DFT results

optB88-vdW predicts that Rh2BaGeP in I4mm has an E_f of -0.90 eV per atom.